When the (001) cubic silicon diphosphide surface (film 8.5 angstroms in thickness) is calculated with DFT-PBEsol (remark: doubtful), the E_vac − EF is 5.04 eV.

We ran DFT (LDA) on a sheet of iron(II) iodide (space group #164) (layer count 4) and found that its E_vac − EF is 4.80 eV.

We ran rVV10 on the (10-10) face of titanium molybdenum nitride TiMoN2 (space group #164) (film 7.3 angstroms in thickness) and found that its E_vac − EF is 4.47 eV.

When a (111) film of Ni3Fe (about 8 Å thick, with Pd for the outermost Ni) is calculated with DFT-PBE, the E_vac − EF is 5.11 eV.

When the (010) ordered NiGe0.5Si0.5 surface (space group #26) (film 5.6 angstroms in thickness) is calculated with DFT-PBEsol, the E_vac − EF is 4.48 eV.

We ran DFT-PBEsol on the (001) ordered Hf0.4Ti0.6N surface (space group #71) (film 22.9 angstroms in thickness) and found that its E_vac − EF is 3.62 eV.

When the (010) face of titanium niobium silicide TiNbSi4 (space group #11) (film 3.6 angstroms in thickness) is calculated with DFT-PBEsol, the E_vac − EF is 4.43 eV.

When the (100) niobium diarsenide surface (space group #12) (film 8.2 angstroms in thickness) is calculated with DFT (LDA), the E_vac − EF is 4.85 eV.